With HSE06 on r2SCAN geometries, we obtain for an O atom (bonded to 2 In and 1 Zn; 3.36 Å from the defect) at an O vacancy (charge +2; the missing O was bonded to 1 In and 2 Ga; nearest metals Ga at 2.4 Å, Zn at 2.7 Å, Ga at 2.7 Å, In at 2.8 Å and Zn at 2.8 Å) in amorphous InGaZnO4 quenched at 3 K/ps (remark: such values missed their lab check; a learned potential made the glass) an oxygen-17 quadrupolar coupling C_Q of 5.21 MHz.